Simulation summary

Calculations on Hf₃TiC₂S₂ [P6̄m2] with r²SCAN yield a volumetric mass density of 9.792 g/cm³, a mean nearest-neighbour (NN) spacing of 2.345 angstrom, a lattice parameter a of 3.338 angstrom and a unit-cell parameter c of 23.60 angstrom.
With r2SCAN+rVV10, we obtain for MoSn3S7Te [P3m1] a volumetric mass density of 4.871 g/cm³, a mean nearest-neighbour (NN) spacing of 2.568 angstrom, a lattice parameter a of 3.611 angstrom and an avg. NN distance at the Mo site (6 neighbors) of 2.488 angstrom.